DFT results

An O atom (bonded to 2 In and 1 Zn at 2.00 to 2.12 Å) in non-crystalline In-Zn oxide of metal composition In:Zn = 1:3 (undefected host, quenched structure no. 3) was studied in HSE06 on r2SCAN geometries (remark: such values missed their lab check; a learned potential made the glass), where its nuclear quadrupole coupling constant C_Q of ¹⁷O equals 4.29 MHz.
Within rev-vdW-DF2//r2SCAN+rVV10, the reaction Mo(PhEt)2 → C16H19Mo* + H* (by C-H scission; Mo(PhEt)2 = bis(ethylbenzene)molybdenum) at a full inhibitor layer of pyridine (bound by pyridine → C5H4N* + ½ H2; 4.7 per nm²) on bare W(110) (1.48 nm² cell) (remark: not checked against measurements; a structure isn't fully relaxed; the inhibitors move aside, over an unknown barrier) is found to have a transition-state level, with the zero of energy at the separated reactants of 1.51 eV, an inhibitor-induced shift in transition-state energy (inhibited minus uninhibited surface, each at its best site) of 4.76 eV and an energy of the adsorbed products relative to the separated reactants of 0.97 eV.
a free-standing (101) film of 5 cation layers cut from tetragonal (P42/nmc) ZrO2 (indexed on a 3.6 × 3.6 × 5.2 Å cell, with 3 NH3 taken up on each face per 45 Å² cell) was studied in r2SCAN+rVV10 (remark: the same calculation in HSE06 missed its lab check; it may have no barrier to the lower form; sensitive to the arrangement of H; only metastable; the k-mesh can miss a band edge), where its ionisation energy I from bulk Ev (mean of top and bottom faces) equals 5.55 eV.
P_i in cubic elemental silver (Ag) [#225] was studied in DFT-PBEsol (remark: not checked against measurements), where its formation energy relative to the most stable P site equals 1.46 eV.
the gas-phase reaction Sc(NEtMe)3 → ScH(NEtMe)2 + MeN=CHMe was studied in transition-state theory on ωB97M(2)//PBE0-D3(BJ) (remark: not checked against measurements; the saddle lies below the separated products), where its decadic logarithm of k∞ in s⁻¹ at a temperature of 200 °C equals -0.5, its decadic logarithm of k∞ in s⁻¹ at a temperature of 300 °C equals 3.1 and its decadic logarithm of k∞ in s⁻¹ at a temperature of 400 °C equals 5.6.
Within DFT-PBEsol, diffusion of the Si self-interstitial along the (131) twin boundary in C54 TiSi2 (cell setting with a < b < c) (remark: not checked against measurements) is found to have a segregation energy referenced to the identical defect in bulk TiSi2 (negative values favor segregation) of -0.25 eV.
Within PBEsol (partly with r2SCAN force constants) + T-matrix, O_P in zinc-blende aluminium phosphide [#216] (relaxed off-site O configuration, +1 charge state) (remark: not checked against measurements; the defect's scattering is probably a little low; a weak resonance can come from the cell's size) is found to have a phonon-scattering resonance frequency f_res of 5.9 THz.
Within DFT-r2SCAN, Mg on Ga's site next to interstitial H in β-Ga2O3 [C2/m] (charge 0, on the Ga site with 6 O at 1.94 to 2.07 Å) is found to have a Q_O (Bader, single atom at r = 0.9 Å from the defect centre) of -1.34 e, a Q_O (Bader, single atom at r = 2.1 Å from the defect centre) of -1.35 e, a Q_O (Bader, single atom at r = 2.4 Å from the defect centre) of -1.34 e, a Q_Ga (Bader, single atom at r = 2.4 Å from the defect centre) of 2.00 e, a Q_O (Bader, single atom at r = 2.6 Å from the defect centre) of -1.35 e and a Q_Ga (Bader, single atom at r = 2.6 Å from the defect centre) of 1.91 e.
The reaction O-[C3H9Si]* + Hf(MeCp)2Me2 → O-Hf(MeCp)2Me* + [C3H9Si]Me (Hf(MeCp)2Me2 = dimethylbis(methylcyclopentadienyl)hafnium) at a full inhibitor layer of (dimethylamino)trimethylsilane (bound by SiMe3(NMe2) + H* → SiC3H9* + C2H7N; 2.5 per nm²) on amorphous HfO2 with 6.7 OH per nm² (1.19 nm² cell, gas at 10 Pa) was studied in transition-state theory on ωB97M-V//r2SCAN+rVV10 (remark: not checked against measurements; from a constrained structure, not a true saddle; one patch of a glass that a learned potential made; with estimated vibrations), where its log10 of the first-order rate constant for reaction of the adsorbed species, in s⁻¹, at 250 °C equals -23.7.
Within rev-vdW-DF2, the reaction CF3C(O)2CHC(CF3)O* → CHC(CF3)O* + CF3C(O)O* on Ir(111) (remark: this method missed its lab check) is found to have a transition-state energy relative to the adsorbed reactant of 0.16 eV.
Within r2SCAN+rVV10, a Ta atom (bonded to 5 F, and to N of the surface) of intact adsorbed TaF5 on β-Si3N4 (0001) facet functionalized with NH2 at 6.0/nm² and NH at 6.0/nm² (areal coverage of 0.67 per square nanometer) is found to have a smallest bond length d(Ta–F) of 1.86 angstrom, a distance from Ta to its farthest bonded F neighbor of 1.90 angstrom, an adsorbate–surface Ta–N bond length of 2.23 angstrom and a height h above the top non-H atom of the adsorbate-free slab of 2.2 angstrom.
the gas-phase dissociation TaCl5(NCMe) → TaCl4(NCMe) + Cl (NCMe: acetonitrile) was studied in r2SCAN-D4//ωB97X-D3(BJ) (remark: not checked against measurements), where its energy required to break the bond at T = 0 K equals 3.72 eV.
PF3 adsorbed on Si-terminated MnP-type RhSi(011) (axes b < a < c) was studied in rev-vdW-DF2, where its change in zero-point energy upon adsorption equals 0.05 eV, its net Bader charge of the adsorbate equals -0.03 e, its adsorbate-induced work function change, one adsorbate per 1.58 nm² equals 0.15 eV and its highest unscaled harmonic adsorbate frequency ω_max equals 809 cm⁻¹.
Within DFT-r2SCAN, one Li interstitial in carbon-doped oxide (SiCOH) with a methyl-to-Si ratio of 1/3 (charge q = +1, average of all cells) (remark: not checked against measurements; the glass is a bond-switching model) is found to have an energy barrier to migrate 10 Å from the most stable site of 0.74 eV.
Within HSE06-D3(BJ)//r2SCAN+rVV10, the reaction OH* + EtSH → SEt* + H2O (surface group's replacement) on hydroxylated wurtzite ZnO(0001), with 5.6 bridging OH per nm² (1.08 nm² cell) (remark: not checked against measurements; the polar slab has an unscreened field) is found to have an adsorption energy before reaction (negative if bound) of -0.71 eV.
F_O in α-quartz silicon dioxide (net spin moment: 1 μB for charge 0, 0 μB for charge -1, metastable defect configuration for charge 0) was studied in DFT-HSE06 (remark: one charge is never the lowest (negative U); it has rearranged away from the named sites; such energies were too low in their lab check), where its classical (Franck-Condon) emission energy for radiative electron capture at charge 0 equals 0.13 eV, its vertical optical ionization energy, electron to the conduction band, initial charge state -1 equals 5.92 eV, its Eem^vert (h⁺ capture, initial q = -1) equals 1.90 eV and its vertical excitation energy from the VBM to the defect level, initial charge state 0 equals 7.69 eV.